Computed values

At the r2SCAN level, Ni3RhSi4 [Pm] shows a density of states at the Fermi level of 0.24 per eV per atom.

According to r2SCAN, Cu3CaGe [No. 63] has a density of states at the Fermi level of 0.43 per eV per atom.

According to r2SCAN+rVV10, Sn2PO4 [No. 5] has a density of states at the Fermi level of 0.067 per eV per atom.

At the r2SCAN level, Fe3PdP8 [P2/m] shows a density of states at the Fermi level of 0.12 per eV per atom.